Computed values

r²SCAN gives K2PtAs2 (Cmcm) a volume per atom of 28.2 Å^3/atom.